Calculated properties

## arsenolite (As4O6) (Fd-3m)
r2SCAN results
formation enthalpy: -1.3 eV atom⁻¹
experimental value: formation enthalpy = -154 kcal/mol for As2O3 (octahedral, 291 K)